r²SCAN+rVV10 run on CsCaYBr6 (P-31c) finished: formation energy = -2.2 eV per atom
r2SCAN run on Ni9Zn2Ge (P4/mmm) finished: formation energy = -0.1 eV per atom
r²SCAN+rVV10 run on K2Au2NpSe4 (C2/m) finished: formation energy = -1.1 eV per atom
r2SCAN run on Mg4Pd2Zn (P4/mmm) finished: formation energy = -0.4 eV per atom
r²SCAN+rVV10 run on BiAgFr2Br6 (Fm-3m) finished: formation energy = -1.3 eV per atom
r2SCAN run on Zn8ZrSc2 (Immm) finished: formation energy = -0.3 eV per atom
r²SCAN+rVV10 run on K5AuO2Se (P4/mmm) finished: formation energy = -1.2 eV per atom
r²SCAN+rVV10 run on NH3SO3 (Pbca) finished: formation energy = -1.0 eV per atom; vs measured: formation enthalpy = -674.9 kJ/mol (single crystal, 298.15 K)